Simulation summary

| crystal | case | functional | remark | result |
|---|---|---|---|---|
| α-quartz-type SiO2(10-10) with a vicinal silanol density of 7.6 per nm² | surface O atom (bonded to Si, and to Al of the adsorbate; accepting an H bond from O; 0.3 Å below the adsorbate-free surface's top heavy atom) beside the adsorbed product of the step O-H* + AlMe3 → O-AlMe2* + CH4, coverage 0.76 per nm² | r2SCAN ΔSCF on r2SCAN+rVV10 geometries | its lab check passed, but had no case like this; the product may have lower forms | O 1s binding energy (referenced to the vacuum level of the adsorbate-free surface, calibrated to one measured line) 537.00 eV; O 1s binding energy shift relative to the substrate peak -1.11 eV; O 1s XPS shift due to initial-state effects, measured from the substrate's own peak -0.90 eV; relaxation contribution to the O 1s chemical shift with respect to the substrate peak -0.21 eV |
| amorphous HfO2 bearing 6.7 OH groups per square nanometer | surface O atom (bonded to 3 Hf; 3.9 Å below the adsorbate-free surface's top heavy atom) beside reacted SiMe2Cl2 (split into C2H6ClSi (on O) and Cl (on Hf)), coverage 0.84 per nm² | HSE06 ΔSCF on r2SCAN+rVV10 geometries | its lab check passed, but had no case like this; one small patch, and a learned potential made the glass; other products may be lower | O 1s binding energy (referenced to the vacuum level of the adsorbate-free surface, calibrated to one measured line) 534.17 eV; O 1s binding energy shift relative to the substrate peak -0.18 eV |